{"compound": "Al2S3", "system": "sheet", "method": "EV93", "valence band maximum below the vacuum level [eV]": 6.64}
{"compound": "K2HgTe2", "space_group": "Ibam", "system": "Bi substituting for Te, 1 in 12", "method": "r²SCAN", "total spin magnetic moment of the cell [Bohr magnetons]": 1, "maximum site-projected spin moment [Bohr magnetons]": 0.396}
{"compound": "ZrVO₄", "space_group": "P2/c", "system": "neutral zirconium-site vacancy (v(Zr)), calculated in a cell of 24 atoms", "method": "r²SCAN+rVV10", "total spin magnetic moment of the cell [Bohr magnetons]": 0.000, "maximum site-projected spin moment [Bohr magnetons]": 0.000}
{"compound": "Ti2FeRh5B2", "space_group": "P4/mbm", "system": "neutral B vacancy, 40-atom cell, from the pure elements", "method": "r²SCAN", "defect formation energy [eV]": 0.65}
{"compound": "PbSnSe₂", "space_group": "P4/nmm", "method": "rev-vdW-DF2", "remark": "doubtful: it includes the strain energy of another functional's geometry", "ΔE_f [eV per atom]": -0.50}
{"compound": "NaTi₂TaO₆", "space_group": "R-3", "method": "PBEsol", "D_calc [g/cm3]": 5.589, "average nearest-neighbor distance ⟨d_NN⟩ [Å]": 1.980, "a [Å]": 5.320, "cell length c [Å]": 14.39, "mean separation ⟨d⟩ between titanium and its 3 closest neighbors [Å]": 1.930}
{"compound": "FeAu₅", "space_group": "C2/m", "method": "EAM (force field)", "bulk modulus K [GPa]": 174}
{"compound": "Mn₂Co₃Pt₄Ni₃", "space_group": "P2/m", "system": "iridium at the platinum position (IrPt) (site 3 of 3), 1-in-16 replacement", "method": "r²SCAN", "electronic DOS in a window of about ±0.4 eV centered on the Fermi energy [states/eV per atom]": 0.864, "spin polarization near the Fermi level [%]": -46.53, "total spin magnetic moment of the cell [Bohr magnetons]": 67.29, "maximum site-projected spin moment [Bohr magnetons]": 3.696}
{"compound": "BaAuAl₆", "space_group": "P4/mmm", "system": "neutral barium on the aluminum site (BaAl) (5-fold site), 32-atom supercell, referenced to the pure elements", "method": "PBEsol", "defect formation energy [eV]": 1.54}
{"compound": "Be2STe", "space_group": "I-42d", "method": "r²SCAN", "a [Å]": 5.273, "cell length c [Å]": 10.50}
{"compound": "VS2N3Br2", "space_group": "P-1", "method": "HSE06+D3(BJ)", "calculated maximum gap around the Fermi energy [eV]": 1.582, "calculated gap between the highest occupied and lowest unoccupied levels [eV]": 1.582}
{"compound": "CuI₂Br", "space_group": "P2₁/m", "method": "PBEsol", "bulk modulus K [GPa]": 17}
{"compound": "Y₃Se₂S₂ (001) surface", "space_group": "C2/m", "system": "20.4 Å slab", "method": "r²SCAN", "calculated band gap [eV]": 0.00}
{"compound": "Ti3Nb13", "space_group": "Amm2", "method": "HSE06", "ΔE_f [eV per atom]": 0.04}
{"compound": "Sc2In3GaN6", "space_group": "C2/m", "method": "r²SCAN", "atomic volume [Å³/atom]": 11.7}
{"compound": "ScMnSi", "space_group": "P4/nmm", "method": "MACE-MPA-0 (machine-learned potential)", "C44 [GPa]": 63.27, "ν (Hill average)": 0.252}
{"compound": "Pd₂AgSn", "space_group": "Fm-3m", "method": "r²SCAN", "a [Å]": 6.442, "D_calc [g/cm3]": 10.92, "average nearest-neighbor distance ⟨d_NN⟩ [Å]": 2.789, "separation of the closest pair of atoms [Å]": 2.789}
{"compound": "Sr₂RuFeO₆", "space_group": "C2/m", "system": "neutral strontium-site vacancy (VSr), calculated in a cell of 40 atoms", "method": "r²SCAN", "average displacement of first-nearest-neighbor atoms away from the defect site [Å]": 0.086, "maximum host-atom displacement [Å]": 0.213}
{"compound": "ordered Sn₀.₂₅Ge₀.₇₅ (100) surface", "space_group": "P2/m", "system": "20.5 Å film with H-terminated surfaces", "method": "MS-B86bl", "electronic DOS in a window of about ±0.2 eV centered on the Fermi energy [states/eV per atom]": 0.022}
{"compound": "RbGaSbH (11-20) surface", "space_group": "P3m1", "system": "8.7 Å slab", "method": "LDA", "E_vac − E_CBM [eV]": 2.61}
{"compound": "La3Zn8GaIn3", "space_group": "P-1", "system": "middle pair", "method": "HSE12", "remark": "doubtful: it includes the strain energy of another functional's geometry", "binding energy E_b of the defect pair (negative for attraction) [eV]": 0.050}
{"compound": "TaTi₂Si₃", "space_group": "P2/m", "method": "HSE06", "calculated band gap [eV]": 0.00}
{"compound": "K₂MnHgCl₆", "space_group": "P-1", "method": "PBEsol+DMFT", "remark": "not the ground state", "maximum dynamically screened moment of a d shell in the paramagnetic state [Bohr magnetons]": 4.853, "max. instantaneous d moment [Bohr magnetons]": 4.867}
{"compound": "Zr₂TiGe₂ (100) surface", "space_group": "P4/mbm", "system": "10.4 Å slab", "method": "PBEsol", "electronic DOS in a window of about ±0.2 eV centered on the Fermi energy [states/eV per atom]": 1.144}